{"compound": "amorphous In-Ga-Zn oxide (In:Ga:Zn = 1:1:4)", "system": "O atom (bonded to 2 In and 2 Zn; to 3 In and 1 Zn without the defect; 2.99 Å from the defect) at an O vacancy holding one H (charge +1; as H on metal; the missing O was bonded to 4 Zn; nearest metals Zn at 2.1 Å, Zn at 2.3 Å, Zn at 2.4 Å, Zn at 2.6 Å and Zn at 3.3 Å)", "method": "HSE06 on r2SCAN geometries", "remark": "such values missed their lab check; a learned potential made the glass; includes a lasting rearrangement of the glass", "C_Q (e²qQ/h) of ¹⁷O [MHz]": -2.22}